Task: estimate the r²SCAN+rVV10 result for GdIBrCl (P-1, triclinic).
Answer: volume 37 Å³ per atom

Task: estimate the r²SCAN result for MnP-type ruthenium monophosphide.
Answer: volume 13 Å³ per atom

Task: estimate the r²SCAN result for ZrCu₂Si₂ (I4/mmm, tetragonal).
Answer: volume 14 Å³ per atom

Q: What does r²SCAN+D4 give for AlGeSe (P-3m1)?
A: The volume is 24 Å³ per atom.